Computed values

- C18H20N2S2 in P-1: r²SCAN+rVV10 magnitude of the S quadrupole coupling constant 38.1 MHz, highest ν$_{NQR}$(S) 21.0 MHz
- HfTi3 in P63/mmc: r2SCAN magnitude of the Ti quadrupole coupling constant 11.5 MHz, highest ν$_{NQR}$(Ti) 2.45 MHz
- RbKMoS$_{4}$ in P2$_{1}$/m: r²SCAN+rVV10 magnitude of the K quadrupole coupling constant 1.87 MHz, highest ν$_{NQR}$(K) 1.07 MHz, principal EFG component V$_{zz}$ at the Mo site 1.30 ×10²¹ V/m², Mo quadrupolar asymmetry parameter η$_{Q}$ 0.99, magnitude of the Mo quadrupole coupling constant 0.690 MHz, highest ν$_{NQR}$(Mo) 0.183 MHz
- LaPd$_{2}$Sn$_{2}$ in I4/mmm: r2SCAN magnitude of the Pd quadrupole coupling constant 15.2 MHz, highest ν$_{NQR}$(Pd) 4.56 MHz, principal EFG component V$_{zz}$ at the Sn site 10.4 ×10²¹ V/m², Sn quadrupolar asymmetry parameter η$_{Q}$ 0.00